Within optB88-vdW//rev-vdW-DF2, the reaction MoI4(g) + 4 SiH3Cl(g) → MoSi2(s) + 2 SiCl2(g) + 6 H2(g) + 2 I2(g) (remark: this method missed its lab check, putting depositions too far uphill) is found to have an electronic energy of reaction of 2.45 eV, a thermodynamic driving force as ΔG of reaction at 200 °C, each gas at 1 bar of -0.44 eV, a thermodynamic driving force as ΔG of reaction at 300 °C, each gas at 1 bar of -0.97 eV and a thermodynamic driving force as ΔG of reaction at 400 °C, each gas at 1 bar of -1.51 eV.

Within r²SCAN on HSE06 geometries, S_C in diamond (C) (charge -1, spin 1/2, about C2v symmetry, nucleus: C with 4 C at 1.52 to 1.55 Å, 2.54 Å from the atom with the most spin, mean of 2 alike) (remark: probably depends on the cell's size; in a test radical the isotropic part was over 25% off the all-electron value) is found to have an isotropic HFCC for ¹³C of 25.8 MHz and an axial component b of the carbon-13 hyperfine tensor (A∥ = a + 2b) of 0.64 MHz.

The Mg_Si–C_Si complex in 4H-CSi (P6₃mc) (4H polytype, charge -1, spin 1/2, on the quasi-cubic site of Si and the quasi-cubic site of Si, about C1 symmetry, nucleus: Mg with 4 C at 2.07 to 2.26 Å, part of the defect, 2.26 Å from the atom with the most spin) was studied in r²SCAN on HSE06 geometries (remark: the isotropic part lacks core polarization), where its isotropic hyperfine constant a(²⁵Mg) equals 3.18 MHz and its anisotropic ²⁵Mg hyperfine coupling constant b (A∥ = a + 2b) equals -3.11 MHz.

Within rev-vdW-DF2, the surface reaction Al(Me-amd)I2(ads) → Al(Me-amd)I(ads) + I(ads) on IrAl(110) with Al/Ir termination (Me-amd: N,N'-dimethylacetamidinate) (remark: this method missed its lab check; an adsorbate has partly split; the barrier may be too low, as DFT didn't follow the whole path) is found to have a forward activation barrier from the adsorbed reactant of 0.07 eV.

Within rev-vdW-DF2, N in a subsurface interstitial site of stepped Ru(101̄5) (4.9 N/nm² adlayer (5 per cell), weakest-bound atom placed in its most stable position at most 2.15 Å beneath the surface, all others adsorbed) is found to have a lowest of the three N normal-mode frequencies in a rigid host of 477 1/cm, a N local vibrational mode (LVM) frequency, middle of three, host frozen of 503 1/cm and a highest of the three N normal-mode frequencies in a rigid host of 754 1/cm.

The Hᵢ–Vac_O complex in zircon-type O₄SiZr (charge -2, spin 1/2, about C1 symmetry, nucleus: Zr with 1 H at 2.02 Å and 7 O at 2.11 to 2.33 Å, 3.15 Å from the atom with the most spin) was studied in PBEsol on HSE06 geometries (remark: not checked against measurements), where its quadrupolar coupling constant of ⁹¹Zr equals 21.7 MHz.

The band of the bend of CH bonded to two C and two Mo (mixed with the C-C stretch of CH bonded to two C and two Mo; C-C stretch of CH bonded to two C and Mo; the 2nd highest in wavenumber of 7 such; one mode per cell) at the reacting site before the step C5H5* + H* → CpH (earlier: CpH dissociates at a bond to H) on bare Mo(110) (1.1 nm² cell) was studied in r²SCAN+rVV10 (remark: such values missed their lab check in r2SCAN+rVV10), where its wave number (harmonic) equals 1289 1/cm.

Si3H8 adsorbed on Si-terminated NbSi2(10-12) precovered with 7.8 CH3 per nm² (1.53 nm² cell) was studied in optB88-vdW//rev-vdW-DF2 (remark: the same calculation in rev-vdW-DF2 missed its lab check on clean surfaces; the surface itself rearranges; it may split as it lands; may include a further rebuilding of the surface), where its binding energy to the surface (negative if bound) equals -0.57 eV.

Sc on Ce's site in ceria (CeO2) (Fm-3m) (net spin 1 μB at charge 0 and 0 μB at charge -1) was studied in DFT-HSE06 (remark: from an extrapolated curve; such values missed their lab check), where its Franck–Condon relaxation energy in charge state 0 after a vertical transition from charge state -1 equals 1.05 eV and its Huang–Rhys factor in charge state 0, starting from the geometry of charge state -1 equals 33.

The Vac_Ga–O_P complex in GaP (gallium phosphide) (charge -2, C3v symmetry, local vibrational mode: the highest of 2, 2-fold degenerate) was studied in DFT-r2SCAN (remark: the cell may be too small), where its wave number within the harmonic approximation equals 438 1/cm, its harmonic frequency calculated in the 64-atom host supercell with one k-point equals 435 1/cm and its harmonic LVM frequency with the defect's ¹⁶O replaced by ¹⁸O equals 417 1/cm.

The ligand transfer F* + SiCl4 → Cl* + SiFCl3, which hands Cl to a top Ga atom (originally bonded to 5 F) on amorphous GaF3 (1.39 nm² cell) was studied in r²SCAN+rVV10 (remark: one site of one small amorphous model), where its zero-point energy correction to the activation barrier, relative to the adsorbed state equals 0.00 eV, its difference in zero-point vibrational energy between the transition state and the separated reactants equals 0.01 eV, its ZPE contribution to the adsorption energy of the unreacted adsorbed state equals 0.01 eV and its zero-point energy correction to the reaction energy, from separated reactants to separated products equals 0.01 eV.

Within DFT-r2SCAN, an extra Pd atom in hydrogenated amorphous silicon carbonitride (SiCN:H) with 39% H (charge +2, mean over cells' lowest sites) (remark: this method missed its lab check; the glass is a bond-switching model) is found to have a first-neighbour distance of the Pd atom of 1.70 Å.

Within r²SCAN+rVV10, MoF₆ on hydroxylated wurtzite ZnO (101̄0) with 3.0 on-top OH, 3.0 bridging OH and 3.0 co-adsorbed H₂O molecules per nm² (not dissociated, surface concentration 0.75E14 cm-2) (remark: not checked against measurements; at best metastable, as a reacted form is lower in r2SCAN+rVV10; a bond of the surface opens) is found to have a ΔE_ads (negative means binding) of -1.83 eV.

Within DFT-r2SCAN, interstitial H in non-crystalline In-La oxide of metal ratio In:La = 5:1 (no. of sampled sites that can trap electrons: 12, Fermi level position: CBM) (remark: a learned potential made the glass; not checked against measurements) is found to have a percentage of sites favoring the +1 charge state energetically of 100 %.

An O atom (bonded to 4 In; 2.87 Å from the defect) at interstitial H (charge -1; as H on metal; nearest metals In at 1.7 Å, In at 2.1 Å, In at 2.9 Å, Ga at 3.0 Å and In at 3.6 Å) in amorphous In-Ga oxide (In:Ga = 3:1) was studied in DFT-r2SCAN (remark: not checked against measurements; a learned potential made the glass; usually not the lowest form at this charge; includes a lasting rearrangement of the glass; without the cell's charged background, about 0.2 eV higher per unit of positive charge; with the core hole its sign may differ), where its O 1s BE shift (initial state only) vs. mean O BE of the defect-free film equals -0.37 eV and its O 1s BE shift (initial state only, same atom, defective minus pristine) equals -0.04 eV.

N on O's site near the interface of SiO2 on the polar faces of Al0.25Ga0.75N (2.2 Å into the amorphous SiO2 from interface 1, the metal face, (0001), of Al0.25Ga0.75N against SiO2, at a site bonded to 2 Si) was studied in DFT-HSE06 (remark: one site in one model; shallow levels aren't counted; includes a wider rearrangement of the stack), where its equilibrium charge state with E_F = E_VBM of Al₀.₂₅Ga₀.₇₅N equals 2 e and its charge state with the lowest formation energy for E_F at the CBM of Al₀.₂₅Ga₀.₇₅N equals -1 e.

Within r²SCAN + T-matrix, Bᵢ in Si (net charge +1 e) (remark: not checked against measurements) is found to have a lowest resonance frequency in phonon scattering from the phase shifts, including broad resonances of 6.1 THz.

A Ga atom (bonded to 4 O; to 5 O without the defect; 2.22 Å from the defect) at an O vacancy (charge 0; the missing O was bonded to 2 Ga and 2 Zn; nearest metals Zn at 2.1 Å, Ga at 2.2 Å, Ga at 2.2 Å, Zn at 2.3 Å and Ga at 3.5 Å) in amorphous Ga-Zn-O with Ga:Zn = 2:1 was studied in LAK on r²SCAN geometries (remark: such values missed their lab check; a learned potential made the glass), where its ⁷¹Ga quadrupolar coupling constant C_Q equals -18.6 MHz.

a bilayer of H-MoSTe (Te-Mo-S from the bottom) on H-MoSTe (S-Mo-Te from the bottom) with its upper layer shifted 7/12 of the cell's long diagonal from AbA AcA stacking (sites lettered from the bottom, anions in capitals, AbA BaB is at 1/3) was studied in r²SCAN+rVV10 (remark: not checked against measurements), where its total energy relative to the AbA BaB configuration equals 40.68 meV per unit cell and its interlayer separation measured between the facing planes of atoms equals 3.901 Å.

Within DFT-HSE06, Sc_C in CN₄Si₂ (Aea2) (remark: this charge state isn't settled) is found to have a shortest Sc–N bond length, q = +3 of 2.06 Å, a Sc dopant offset from the lattice site at q = +3 of 2.64 Å, a shortest Sc–N bond length, q = +2 of 2.05 Å, a Sc dopant offset from the lattice site at q = +2 of 2.40 Å, a shortest Sc–N bond length, q = +1 of 1.99 Å and a Sc dopant offset from the lattice site at q = +1 of 2.28 Å.

Within RPBE//r²SCAN+rVV10, the reaction Sn* + 4 F* + 2 HI(g) → Sn vacancy + SnF2I2(g) + 2 HF(g) at a top Sn atom (originally bonded to 5 O and 1 F) on fluorinated rutile SnO₂(110) (9.3 F/nm²) (surface area of 1.29 nm² per cell) (remark: r2SCAN+rVV10 missed its lab check on which materials etch; sensitive to the slab's thickness) is found to have an overall energy of reaction per atom etched of 1.32 eV.

Within LDA on PBEsol geometries, randomly placed interstitial B atoms in Al3Sc (Pm-3m) (5.8 per 100 lattice sites) is found to have a DOS at E_F of 0.36 states/(eV atom).

Si-Si scission by HF₂⁻(aq) (Si model cluster: SiH₂(SiH₃)-SiH₃) (2 additional explicit water molecules, 1 M etchant, associative mechanism) was studied in r²SCAN-D4/SMD//B3LYP-D4 (remark: this method missed its lab check), where its G(reactant complex) − G(separated reactants) at 25 °C equals 28.5 kJ mol⁻¹, its activation free energy from the separated reactants to the first transition state (Si–F bond formation) at 25 °C equals 69.9 kJ mol⁻¹, its relative Gibbs energy of intermediate 1 (adduct, 25 °C, separated reactants = 0) equals 64.0 kJ mol⁻¹, its ΔG(separated reactants → Int2) at 25 °C, with the bond cleaved and a new substituent on the central atom equals 97.8 kJ mol⁻¹, its relative Gibbs energy of transition state 3 (Si-O formation and 2 H transfers, separated reactants = 0, 25 °C) equals 97.7 kJ mol⁻¹ and its relative Gibbs energy of the post-reaction complex (25 °C, separated reactants as zero) equals -53.6 kJ mol⁻¹.

Within ωB97M-V//ωB97X-D3(BJ), gaseous V((CH3)3CNH)Cl3 is found to have a multiplicity of the most stable spin state of 2.